We ran DFT-LDA on perovskite BaZrO3 with 1 Na for Ba and 1 F for O in 8 formula units (lowest arrangement found, stress-free, space group Amm2, pseudocubic axes a ≤ b ≤ c, single domain at 0 K and fixed strain) (remark: the same calculation in r2SCAN+rVV10 missed its lab check; a very soft mode makes the permittivity uncertain along one axis; its symmetry isn't settled) and found that its lowest principal static dielectric constant is 48.8, its intermediate principal static relative permittivity is 53.1 and its lower bound on the highest principal static permittivity is 72.